First-principles data

Formula & Space group & Case & Functional & Enthalpy H with P63mc (form 1) taken as zero [meV atom⁻¹] \\
\hline
6H-SiC & P63mc & at 12 GPa, started as P63mc (form 2) & PET-OMat-S (machine-learned potential) & -2.06 \\